{"compound": "cerium hafnium titanium nitride (Ce2HfTiN5)", "space_group": "Cmc2_1, orthorhombic", "method": "r²SCAN", "calculated E_g (with SOC) [eV]": 0.00}
{"compound": "Ni1 O9 Se3 Sr2", "space_group": "P-1, triclinic", "method": "r2SCAN+U shifted to the HSE06 gap", "long-wavelength refractive index": 1.83, "high-frequency dielectric constant": 3.34, "refractive index at a wavelength of 589 nm": 1.86, "birefringence Δn at long wavelengths": 0.047, "birefringence at 589 nm": 0.049, "Abbe number V_d": 38}
{"compound": "La5Ru3Al2", "space_group": "I213", "method": "r²SCAN", "imaginary part of the dielectric constant due to interband transitions at 3 eV": 17, "imaginary part of the dielectric constant due to interband transitions at 5 eV": 7.0}
{"compound": "O12 Sc2 Se4 Zn1", "space_group": "Pc, monoclinic", "method": "r²SCAN", "average net Bader charge per Zn atom [e]": 1.41, "average net Bader charge per Sc atom [e]": 2.17, "average net Bader charge per Se atom [e]": 2.13, "average net Bader charge per O atom [e]": -1.19}
{"compound": "intermetallic Sc2TiIn", "space_group": "Ama2, orthorhombic", "method": "r²SCAN", "Ti–Ti nearest-neighbor distance [angstrom]": 3.01, "minimum Sc–In interatomic distance [angstrom]": 3.06, "minimum Sc–Ti interatomic distance [angstrom]": 3.07}
{"compound": "lithium neptunium oxide (Li3NpO4)", "space_group": "I4/mmm, tetragonal", "method": "r2SCAN+U", "convex hull distance ΔE_hull [meV atom⁻¹]": 10, "ρ [g cm⁻³]": 6.42}
{"compound": "intermetallic MgZrAu2Zn2", "space_group": "P-3m1, trigonal", "method": "r²SCAN", "real part of the dielectric function at 633 nm": 0.55, "ε″(633 nm)": 15}
{"compound": "Cs2Cd2Te2S", "space_group": "C2/m", "method": "r2SCAN+rVV10", "energy separation between the two highest valence bands [eV]": 0.10}
{"compound": "intermetallic ScCo4Pd", "space_group": "F-43m, cubic", "method": "r²SCAN", "B_0 [GPa]": 167}
{"compound": "ordered Ba2GeTe2.5Se1.5", "space_group": "P1, triclinic", "method": "r2SCAN+rVV10", "Te 5s-band center vs. VBM (occupied states) [eV]": -10.34, "Te 5p electron count per atom (filled states)": 4.8, "Te 5p-band center vs. VBM (occupied states) [eV]": -1.72, "Se 4p electron count per atom (filled states)": 4.9, "Se 4p-band center vs. VBM (occupied states) [eV]": -2.31}
{"compound": "Zr2TeSe2", "space_group": "C2/c", "method": "r²SCAN", "CIELAB lightness L*": 62, "redness (a*)": 1, "CIELAB yellow-blue coordinate b*": -8, "C* value in CIELAB color space": 8}
{"compound": "Mg1 N5 O2 P3 Sr1", "space_group": "P2_1/c, monoclinic", "method": "r²SCAN", "elastic modulus c46 [GPa]": -4.1}
{"compound": "Rb3AsBr6", "space_group": "P21/c", "method": "r2SCAN+rVV10", "electron effective mass m* [m_0]": 1.90}
{"compound": "ordered SrMg0.5Zn0.5Cu", "space_group": "Ibam, orthorhombic", "method": "r²SCAN", "atomic volume [Å3/atom]": 24.8}
{"compound": "gamma-Ba4Ta2O9", "space_group": "P6_3/m, hexagonal", "method": "r²SCAN", "tantalum electric field gradient (V_zz) [×10²¹ V/m²]": 16.6, "asymmetry parameter of the electric field gradient at Ta": 0.00, "unsigned quadrupole coupling constant (QCC) of Ta [MHz]": 1272, "frequency of the uppermost Ta NQR line [MHz]": 273}
{"compound": "calcium germanide (Ca5Ge4)", "space_group": "C2/m, monoclinic", "method": "r²SCAN", "elastic modulus c46 [GPa]": 1.3}